When the aqueous cleavage of the Si-O bond of Si(OH)3-OB(OH)3⁻ (a cluster model of borosilicate glass) by two HF (3 further explicit waters, etchant at 1 mol/L, its parts already together, associative path) is calculated with LC-ωPBE-D3(BJ)/SMD//B3LYP-D4 (remark: this method missed its lab check), the Gibbs energy barrier at 25 °C (largest rise from the reactants or any minimum reached first) is 61.6 kJ/mol and the log10 of the Eyring rate per bond in s⁻¹ (25 °C, 1 mol/L of preassociated etchant) is 2.0.
We ran DFT-r2SCAN on substitutionally I-doped w-CdS (P6₃mc), I_S at 1.39% site fraction of the S sublattice, 2.8×10²⁰ cm⁻³ (periodic array of neutral dopants, at the undoped r2SCAN+rVV10 lattice, no spin-orbit coupling) (remark: the same calculation in HSE06 missed its lab check) and found that its rise of the absorption edge (undoped host with as many electrons in rigid bands) is 0.768 eV, its optical effective mass (undoped host with as many electrons in rigid bands) is 0.305 m_e and its unscreened plasma energy (undoped host with as many electrons in rigid bands) is 1.12 eV.